First-principles data

wurtzite InSb, uniaxial strain ∥ [11̄00]: +1.6%, transverse dimensions constant by PBE -> strain energy 1.237 meV per atom, uniaxial normal stress (compression negative) 1.013 GPa
NiO (R3̄m), +3% (112̄0) biaxial strain by PET-OMat-S (machine-learned potential) -> strain energy 17.26 meV per atom, mean biaxial stress (tension positive) 9.738 GPa
h-BN (P63/mmc), +2% uniaxial strain along [11-20] by rev-vdW-DF2 -> strain energy 8.948 meV per atom, uniaxial normal stress (compression negative) 15.87 GPa
TaTiC₂ (P4/mmm), +0.8% uniaxial strain parallel to [100] by PET-OMat-S (machine-learned potential) -> strain energy 0.903 meV per atom, uniaxial normal stress (compression negative) 3.408 GPa